DFT results

## α-cristobalite SiO2(101) surface with 4.9 single silanol groups per nm², band of the rock of CH3 bonded to Si (the higher in wavenumber of 2 such; 2 modes per cell) at the reacting site after the step O-H* + SiMe2(NMe2)2 → O-SiMe2(NMe2)* + HNMe2, 1.6 nm² cell
r²SCAN+rVV10 results
remark: not checked against measurements; the product may have lower forms
out-of-plane IR intensity per cell: 20 km/mol

## Si(110) surface with all other sites capped by H, band of the Si-H stretch of SiH bonded to three Si (3 modes per cell) at the reacting site after the step SiH2Cl2(g) → SiHCl2* + H* (at two bonded surface atoms (bare Si and bare Si)), 1.3 nm² cell
r²SCAN+rVV10 results
remark: not checked against measurements; this method's intensities are noisy on Si and Ge, and weak ones by twofold or more; the product may have lower forms
out-of-plane IR intensity per cell: 18 km/mol

## β-Si3N4(0001) with surface densities of 6.0 nm⁻² for NH2 and 6.0 nm⁻² for NH, band of the antisymmetric Si-N stretch of NH bonded to two Si (one mode per cell) at the reacting site before the step N-H* + Hf(NMe2)4 → N-Hf(NMe2)3* + HNMe2, 1.5 nm² cell
PBEsol results
remark: not checked against measurements; less sure, as it couples to atoms that were held; rough, from few k-points
IR intensity per cell summed over both in-plane directions: 510 km/mol

## bare Ge(001) slab with the (2×1) reconstruction, band of the Ge-Si stretch of SiH2 bonded to Ge and Si (one mode per cell) at the reacting site after the step Si2H6(g) → Si2H5* + H* (at neighbouring atoms of two dimers in one row (bare Ge and bare Ge)), 2.6 nm² cell
PBEsol results
remark: not checked against measurements; the product may have lower forms; rough, from few k-points
IR intensity per cell summed over both in-plane directions: 0.6 km/mol

## hydroxylated monoclinic HfO2(-111) slab carrying 2.3 bridging and 2.3 terminal OH groups per square nanometer, band of the bend of OH bonded to two Hf (the highest in wavenumber of 4 such; one mode per cell) at the reacting site after the step O-H* + SiMe3(NMe2) → O-SiMe3* + HNMe2, 1.3 nm² cell
PBEsol results
remark: not checked against measurements; the product may have lower forms
out-of-plane IR intensity per cell: 0.8 km/mol